Task: estimate the DD-PBE0 on HSE06 geometries result for niobium at the silicon position in α-quartz silicon dioxide [P3$_{2}$21] (charge 0, spin 1/2, about C2 symmetry, nucleus: O with 2 Si at 1.61 to 1.62 Å, 3.55 Å from the atom with the most spin, mean of 2 alike).
Answer: isotropic part of the ¹⁷O hyperfine tensor 0.03 MHz, ¹⁷O anisotropic HFCC A$_{aniso}$ (A∥ = A$_{iso}$ + 2A_aniso) -0.28 MHz, electric quadrupole interaction constant eQV_zz/h of O-17 -5.46 MHz and N↑ − N↓ in the atom's Voronoi cell 0.004 electrons